We ran transition-state theory on ωB97M-V//r²SCAN+rVV10 on trimethylaluminium adsorbed on a full inhibitor layer of bis(dimethylamino)dimethylsilane (bound by SiMe2(NMe2)2 + H* → SiC4H12N* + C2H7N; 2.1 per nm²) on a-SiO₂ with an OH site density of 4.1 sites/nm² (1.45 nm² cell) (remark: not checked against measurements; one patch of a glass that a learned potential made; the slab has a lower form; with estimated vibrations) and found that its Arrhenius activation energy Ea,des for desorption of the intact molecule, T = 250 °C is 1.26 eV, its 150 °C rate constant for desorption as the intact molecule, as log10(k/s⁻¹) is 3.8, its 250 °C rate constant for desorption as the intact molecule, as log10(k/s⁻¹) is 6.7 and its 350 °C rate constant for desorption as the intact molecule, as log10(k/s⁻¹) is 8.6.